We ran harmonic transition-state theory on rev-vdW-DF2 on the reaction Ru(dmpd)2* + O* → Ru(dmpd)* + CH3C(CH2)CHC(CH3)CH2O* on Ru(10-11) (dmpd: 2,4-dimethylpentadienyl) (remark: this method missed its lab check on barriers; the path may rise further; a lower path, on which other bonds change too, may exist; only an estimate, as no saddle converged) and found that its log10(k<sub>f</sub>/s⁻¹) at 200 °C, per site at unit coverages is 6.6, its log10(k<sub>f</sub>/s⁻¹) at 300 °C, per site at unit coverages is 7.6, its log10(k<sub>f</sub>/s⁻¹) at 400 °C, per site at unit coverages is 8.4 and its log10 of the reverse reaction rate per site in s⁻¹ at unit coverages and 300 °C is -15.6.